First-principles data

Crystal & Space group & Case & experimental value & Functional & Remark & Result \\
\hline
rhombohedral Al$_{2}$GaBAs$_{4}$ & R3m, #160 & - & - & GFN1-xTB (tight binding) & - & Hill shear modulus 29.69 GPa; Young's modulus (Voigt–Reuss–Hill average) 79.21 GPa; elastic constant C$_{11}$ 120.7 GPa; elastic constant C$_{12}$ 62.88 GPa; elastic constant C$_{13}$ 48.77 GPa; elastic constant C$_{33}$ 155.0 GPa \\
orthorhombic InSr$_{2}$Si & Amm2, #38 & - & - & HSE & - & lowest zone-centre optic mode frequency (negative when imaginary) 84.18 cm⁻¹ \\
Cd4Mg3Se2Te5 & R3m & - & - & GGA-PBEsol & - & CBM effective mass 0.11 m0 \\
trigonal RuVMoC & P$\bar{3}$m1, #164 & - & - & r2SCAN+SOC & - & ΔE$_{f}$ -0.22 eV/atom \\
γ′-tetracobalt nitride & - & - & - & SevenNet-0 (machine-learned potential) & - & lowest zone-centre optic mode frequency (negative when imaginary) 105.2 cm⁻¹ \\
monoclinic HfLu$_{2}$O$_{5}$ & C2/c, #15 & - & - & AK13 & doubtful & hole eff. mass (directional harmonic avg.) 2.740 m0 \\
trigonal LiCsGeF$_{6}$ & P312, #149 & - & - & HISS & doubtful & hole eff. mass (directional harmonic avg.) 2.192 m0 \\
monoclinic TiAsSe & C2/m, #12 & - & - & BEEF-vdW & - & volume 18.4 Å^3/atom \\
chalcopyrite CuGaSe2 & I-42d & at 1 GPa & CuGaSe2 (chalcopyrite, I-42d) at ambient pressure: band gap = 1.73 eV (low temperature) & HSE & - & calculated band-gap energy 1.43 eV \\
zinc-blende aluminum arsenide & - & +1% isotropic strain within the (111) plane & - & GFN1-xTB (tight binding) & - & strain energy 1.671 meV atom⁻¹; average of the two in-plane principal stresses (tension taken as positive) 1.232 GPa \\
orthorhombic AlCoRu & Cmcm, #63 & +1.6% isotropic strain within the (001) plane & - & HSE & - & calculated band-gap energy 0.00 eV \\
tetragonal RhIrMo$_{2}$ & P4/mmm, #123 & - & - & r²SCAN & - & electrical resistivity at 300 K 7.3 μΩ-cm \\
monoclinic VMgO$_{2}$ & C2/m, #12 & - & - & HSE & - & length of lattice vector a 5.099 Å; unit-cell edge length b 3.024 Å; c-axis length 5.271 Å; calculated density 4.641 g/cm³; mean NN distance 2.091 Å; cell angle beta (conventional cell) 109.2 degrees \\
cubic VCuRh$_{2}$ & Fm$\bar{3}$m, #225 & - & - & HSE & - & volume 12.8 Å^3/atom \\
tetragonal Ga$_{2}$InAu & P4/mmm, #123 & - & - & r²SCAN & - & ΔE$_{f}$ 0.02 eV/atom \\
trigonal ordered ZnSe$_{0.375}$Te$_{0.625}$ & P3m1, #156 & - & - & r²SCAN & - & CBM effective mass 0.14 m0 \\
rhombohedral WY$_{6}$O$_{12}$ & R$\bar{3}$, #148 & -2.4% axial strain in the [0001] direction & - & r²SCAN & without LO-TO splitting & highest phonon wavenumber at q = 0 (without LO–TO splitting) 816 cm⁻¹ \\
In3AlAs3Sb & Pm & - & - & WC & doubtful: it includes the strain energy of another functional's geometry & ΔE$_{f}$ -0.18 eV/atom \\
tetragonal Nb$_{2}$KRbO$_{6}$ & I4mm, #107 & - & - & r²SCAN & - & largest normal-mode wavenumber at the simulation cell's Brillouin-zone center 883.2 cm⁻¹ \\
triclinic Al$_{2}$Cd$_{2}$ZnSe$_{6}$ & P1, #1 & - & - & r²SCAN & - & hole eff. mass (directional harmonic avg.) 1.113 m0; largest normal-mode wavenumber at the simulation cell's Brillouin-zone center 357.9 cm⁻¹; enthalpy of mixing ΔH$_{mix}$ from the R3 end members Zn$_{3}$Al$_{2}$Se$_{6}$ and Cd$_{3}$Al$_{2}$Se$_{6}$ 1.765 meV atom⁻¹ \\
HgF & I4/mmm & - & - & SCAN & - & calculated band-gap energy 1.71 eV \\
tetragonal AlZr$_{2}$Sc & P4/mmm, #123 & - & - & optPBE-vdW & - & volume 21.1 Å^3/atom \\
trigonal hafnium molybdate & P$\bar{3}$m1, #164 & (0001) in-plane biaxial strain of -3.6%, no out-of-plane cell relaxation & - & HSE06+BSE & - & E$_{b}$^exc of the direct-exciton ground state 1.250 eV; photon energy of the first optically allowed exciton resonance 3.759 eV; n$_{BSE}$(589 nm) 2.085 \\
Fr$_{2}$AgBiBr$_{2}$Cl$_{4}$ & I4/mmm, tetragonal & - & - & r²SCAN & - & calculated band-gap energy 1.95 eV \\